DFT results

Crystal & Space group & Functional & Volume [Å³ per atom] \\
\hline
orthorhombic AlAsO$_{3}$ & Pnma & HSE06+D3 & 9.5 \\